{"formula": "Ca at the Σ3 (110) twist grain boundary in bcc Mo", "case": "one solute atom per 0.84 nm²", "xc": "r²SCAN", "remark": "not checked against measurements", "energy change on moving the solute from a substitutional site in bulk Mo to its most stable site on either fracture surface [eV]": -3.91}